First-principles data

Formula & Space group & System & Method & Remark & ω_max(Γ) [cm-1] \\
\hline
Mg2CdZnO4 & Pm & biaxial ε_∥ = -0.8%, (001) plane & PBEsol & without LO-TO splitting & 592 \\